Calculated properties

We ran r2SCAN on Nb2Fe3Ni4 (C2/m) and found that its N(E) within ~0.2 eV of EF is 0.740 states/eV per atom, its spin polarization near the Fermi level is -37.72 % and its maximum site-projected spin moment is 2.639 μ_B.

We ran HSE03 on V6CoPd (Pm-3) and found that its N(E) within ~0.2 eV of EF is 0.919 states/eV per atom.

We ran r2SCAN+SOC on HfZrS3Te (P3m1) and found that its N(E) within ~0.2 eV of EF is 0.232 states/eV per atom.

When HCl (Fm-3m) (external pressure of 1.5 GPa) is calculated with r2SCAN+rVV10, the N(E) within ~0.2 eV of EF is 0.285 states/eV per atom, the mean magnitude of the group velocity on the Fermi surface is 3.053 10⁵ m/s and the enthalpy difference with respect to the Pnma structure is 1220 meV per atom.

When CaPt2ZnSi (P4/nmm) is calculated with AM05, the N(E) within ~0.2 eV of EF is 0.456 states/eV per atom.

When marcasite IrN2 is calculated with PBEsol, the N(E) within ~0.2 eV of EF is 0.358 states/eV per atom.

We ran MS-PBEl on L12 CoPt3 (-0.5% strain applied along the [001] axis) and found that its N(E) within ~0.2 eV of EF is 1.359 states/eV per atom, its mean magnitude of the group velocity on the Fermi surface is 3.281 10⁵ m/s, its spin polarization near the Fermi level is -49.07 % and its maximum site-projected spin moment is 2.183 μ_B. Experimentally, unstrained CoPt3 (Cu3Au type, Pm-3m) has an ordered moment of 1.64 μB (for Co, atomically ordered).

When BaIr2BAs (I4mm) (+1.8% [110]/[001] shear strain) is calculated with r2SCAN, the N(E) within ~0.2 eV of EF is 0.274 states/eV per atom, the E(ε) − E(0) is 0.786 meV per atom and the shear stress is 0.715 GPa.

When CaLaGeSn (Amm2) is calculated with LDA, the N(E) within ~0.2 eV of EF is 0.619 states/eV per atom and the mean magnitude of the group velocity on the Fermi surface is 3.263 10⁵ m/s.

We ran vdW-DF3-opt1 on Hf2Al2C3 (C2/m) and found that its N(E) within ~0.2 eV of EF is 0.288 states/eV per atom.

When K2TaBr6 (Fm-3m) (+1.5% biaxial strain in the (001) plane, other dimensions held) is calculated with PBEsol, the N(E) within ~0.2 eV of EF is 0.913 states/eV per atom, the E(ε) − E(0) is 1.309 meV per atom and the average in-plane stress (tensile positive) is 0.447 GPa.

When Nb3Mo3PbGe (R3) (+3% strain applied along the [0001] axis) is calculated with OFR2, the N(E) within ~0.2 eV of EF is 0.450 states/eV per atom.